DFT results

formula & space group & system & theory & remark & result \\
\hline
orthorhombic Ni$_{5}$MnFe$_{2}$ & Pmmm & - & DFT (LDA) & doubtful: it includes the strain energy of another functional's geometry & energy of formation 0.02 eV/atom \\
Tl2TiFCl4 & P4/mmm & - & hybrid DFT (HSE06) & - & volume 28.5 Å³/atom \\
cubic CoCa$_{8}$ & Fm$\bar{3}$m & - & hybrid DFT (HSE06) & - & longitudinal speed of sound in a polycrystal 4.028 km/s; transverse speed of sound in a polycrystal 2.183 km/s; elastic Debye temperature 213.9 K \\
trigonal Li$_{2}$SnF$_{6}$ (lithium hexafluorostannate) & P$\bar{3}$1m & - & RPA@r2SCAN & doubtful: it includes the strain energy of another functional's geometry & energy of formation -2.93 eV/atom \\
trigonal Al$_{6}$NP$_{4}$As & P3m1 & - & SevenNet-l3i5 (machine-learned potential) & - & energy of formation -0.57 eV/atom \\
rhombohedral HfLa$_{2}$SrO$_{6}$ & R$\bar{3}$ & - & SevenNet-l3i5 (machine-learned potential) & - & elastic constant C44 45.71 GPa; Poisson's ratio (Hill average) 0.268; longitudinal speed of sound in a polycrystal 5.005 km/s; transverse speed of sound in a polycrystal 2.816 km/s; elastic Debye temperature 368.1 K \\
tetragonal BeMgGe$_{2}$P$_{4}$ & I$\bar{4}$ & - & DFT (PBEsol) & without LO-TO splitting & top optical phonon 533 cm-1 \\
orthorhombic PbTiO$_{3}$ (lead titanate) & Amm2 & - & DFT (r2SCAN) & - & calculated band gap 2.30 eV \\
hexagonal zirconium monoxide & - & at 15 gigapascals & WC & - & density of states within about 0.2 eV of the Fermi level 0.041 states/eV per atom \\
tetragonal In$_{2}$AgLiSe$_{4}$ & I$\bar{4}$ & - & TASK & - & hole mass (harmonic mean over directions) 0.663 m_e \\
trigonal ordered PbZnSe$_{0.5}$Te$_{1.5}$ & P3m1 & - & r2SCAN+rVV10 & - & energy of formation -0.30 eV/atom \\
tetragonal La$_{4}$AsSe$_{7}$ & P$\bar{4}$m2 & lattice fixed to that of La$_{4}$AsTe$_{7}$ & DFT (r2SCAN) & - & density of states within about 0.4 eV of the Fermi level 0.213 states/eV per atom \\